crystal; space group; method; interband ε_2 at 0.5 eV; interband ε_2 at 0.75 eV; interband ε_2 at 1 eV; interband ε_2 at 1.25 eV; interband ε_2 at 1.5 eV; interband ε_2 at 2 eV
WO2; P42/mnm; r2SCAN+U; 3.6; 7.7; 10; 7.4; 4.6; 4.0